First-principles data

With PBEsol on r2SCAN+rVV10 geometries, we obtain for anatase-type TiO2 containing 1 oxygen vacancy and 2 Ti-site Bi for every 8 formula units (energetically most favorable arrangement found, stress-free (P-1), referred to the ideal anatase cell with a ≤ b) (remark: this method missed its lab check; the anatase cell is probably only metastable) an optical permittivity along a of 5.74, an optical permittivity along b of 6.22 and an optical permittivity along c of 5.98.

Calculations on As substituting for B in free-standing single-layer h-BN with HSE06 (remark: depends on the cell's size; not checked against measurements) yield a formation energy when neutral (from solid As and α-B) of 4.04 eV.